Computed values

1. hydroxylated wurtzite ZnO(0001) (5.6 bridging OH/nm²), surface O atom (bonded to 2 H and Zn; donating 2 H bonds to O; 0.6 Å above the adsorbate-free surface's top heavy atom) beside reacted SiMe3Cl (split into C3H9Si (on O) and Cl (on Zn)), adsorbed at an areal density of 0.92/nm²: r²SCAN+rVV10 (remark: the slab has an unscreened polarization field; other products may be lower) length of the shortest oxygen–hydrogen bond 0.99 Å, longest O–H bond length 1.02 Å, O-Zn bond distance 2.02 Å, shortest donated H···O hydrogen-bond length 1.57 Å